compound  case  functional  remark  log10 of the rate constant of the reaction from the adsorbed state in s⁻¹ (250 °C)
amorphous SiO2 with 4.1 OH per nm²  reaction O-H* + AlMe2(OiPr) → O-AlMe(OiPr)* + CH4 (AlMe2(OiPr) = isopropoxodimethylaluminium), 1.45 nm² cell, gas at 10 Pa  transition-state theory on HSE06-D3(BJ)//r²SCAN+rVV10  r2SCAN+rVV10 missed its lab check on sticking probabilities; one patch of a glass that a learned potential made; the adsorbed and transition states count from slightly different forms of the surface; the slab has a lower form; with estimated vibrations  6.0
amorphous Si₃N₄, surface groups: 4.3 NH₂/nm² + 4.3 NH/nm²  reaction N-H* + Ti(NMe2)4 → N-Ti(NMe2)3* + HNMe2 (Ti(NMe2)4 = tetrakis(dimethylamido)titanium) at a full inhibitor layer of acetylacetone (enol) (bound by Hacac + NH2* → C5H7O2* + NH3; 3.4 per nm²), 10 Pa gas pressure, 1.16 nm² cell  transition-state theory on optB88-vdW//r²SCAN+rVV10  not checked against measurements; from a constrained structure, not a true saddle; its edge-sharing tetrahedra may be unusually reactive; one patch of a glass that a learned potential made; the slab has a lower form; with estimated vibrations  -58.1